First-principles data

[rev-vdW-DF2//r2SCAN+rVV10] dimerized Si(100)-(2×1) with one terminal Si-F bond per dimer atom, etch step (*Ge)(*Si)SiF2 + HF(g) → (*Ge)SiF3 + *SiH (HF breaking the Si-Si back bond; once the site has reacted with 1 F2; Ge in place of one of the site's Si neighbours), 1.18 nm² surface cell (remark: not checked against measurements): adsorption energy E_ads before reaction (negative = exothermic) = -0.29 eV, ΔE (separated reactants → product) = -1.12 eV
[HSE06-D3(BJ)//r2SCAN+rVV10 with a ωB97M-V cluster correction] (101) face of low cristobalite (SiO2) bearing 4.9 F atoms per nm², etch step (*O)SiF3 + COF2(g) → *OCOF + SiF4(g) (COF2 breaking the last Si-O back bond; once the site has reacted with 2 HF), 1.63 nm² surface cell (remark: not checked against measurements): adsorption energy E_ads before reaction (negative = exothermic) = -0.37 eV, ΔE_rxn with reactants and products at infinite separation = -0.01 eV, energy of reaction from infinitely separated reactants to surface-bound products prior to desorption = -0.29 eV